Simulation summary

| crystal | space group | theory | mean atomic volume [Å^3/atom] |
|---|---|---|---|
| Nb₃GeO₆ | P6₃22, hexagonal | PBEsol | 13.0 |